First-principles data

tetragonal Pb2ZrTiO6 (space group No. 99) | r2SCAN | E_f -2.63 eV per atom
tetragonal Fe5Pt2Ni3 (space group No. 123) | WC | total magnetic moment per atom 1.60 μ_B/atom